Computed values

HSE06-D3(BJ)//r2SCAN+rVV10 gives the reaction O-H* + BCl3 + NH3 → O-BCl2* + NH3·HCl (first ligand exchange) on hydroxylated α-cristobalite SiO₂(101) (single silanols, 4.9 OH/nm²) (1.63 nm² surface cell) a theoretical gap of the thin slab with its surface states (before the step) of 7.75 eV, a highest occupied level of the slab (before the step, relative to vacuum) of -9.19 eV and a lowest unoccupied level of the slab (before the step, relative to vacuum) of -1.44 eV.